Simulation summary

Task: estimate the r2SCAN+rVV10 result for 2H-WS2 (space group P63/mmc) with Ru replacing 4.17% of the W atoms (7.7×10²⁰ cm⁻³) (bulk layered crystal, periodic array of neutral dopants, at the undoped r2SCAN+rVV10 lattice, site symmetry mm2) (remark: not checked against measurements; another form is close in energy, and other methods may prefer it).
Answer: lattice strain along c if the cell were freed -0.113 %, lattice strain perpendicular to c if the cell were freed 0.089 %, linear lattice strain per dopant density 0.28 Å³ and theoretical change in the band gap from the dopants' lattice strain alone -0.007 eV

Q: What does r2SCAN give for Se-doped InGaZnO4 (R3m, 1.56% of O sites, 7.7×10²⁰ cm⁻³) (crystal with Ga and Zn in separate layers, periodic array of neutral dopants, site beside 1 Ga and 3 Zn, at the undoped r2SCAN lattice, site symmetry 3m) (remark: not checked against measurements; another form is close in energy, and other methods may prefer it)?
A: The lattice strain along c if the cell were freed is 0.667 %, the lattice strain perpendicular to c if the cell were freed is 0.250 %, the linear lattice strain per dopant density is 5.08 Å³ and the theoretical change in the band gap from the dopants' lattice strain alone is -0.052 eV.

Task: estimate the r2SCAN result for H-doped Zn2SnO4 (P4122), 6.25% H_O, 3.1×10²¹ cm⁻³ (periodic array of neutral dopants, site beside 3 Zn and 1 Sn, at the undoped r2SCAN lattice, site symmetry 1) (remark: not checked against measurements).
Answer: lattice strain along c if the cell were freed 1.079 %, lattice strain perpendicular to c if the cell were freed 0.115 %, linear lattice strain per dopant density 1.41 Å³ and theoretical change in the band gap from the dopants' lattice strain alone -0.074 eV